Crystal	Symmetry	System	Method	Remark	Result
aluminium tantalate	C2/m	(001)-oriented surface, 12.3 Å slab	LDA	-	electron affinity χ 3.64 eV
Sb4SeSTe4	Pm	isolated sheet, 2 monolayers	PBE+D3(BJ)	doubtful	electron affinity χ 4.32 eV
β-silicon nitride	-	(0001)-oriented surface, 7.3 Å slab	PBEsol+D3(BJ)	-	VBM depth below vacuum 5.82 eV
V2N3	P-3m1	manganese substituting for vanadium (Mn_V), site fraction 1/14	PBEsol	doubtful	length of lattice vector a 2.765 angstrom; unit-cell parameter c 6.209 angstrom; average distance from the dopant site to its 6 nearest neighbors 1.990 angstrom; relative change in mean atomic volume -0.842 %
Ba2HF3	R3m	(11-20)-oriented surface, 4.4 Å slab	PBEsol	-	electron affinity χ 0.77 eV
gold	-	(111)-oriented slab, approx. thickness 7 Å, Cu instead of the outermost Au	PBEsol	-	DOS near EF (about ±0.2 eV) 0.345 states/eV per atom
InGaSe2	R3m	isolated sheet, layer number N = 1	r²SCAN	doubtful	VBM depth below vacuum 6.36 eV
As2Se3	C2/m	sheet, 1 layer	PBE+D3(BJ)	-	E_form -0.02 eV per atom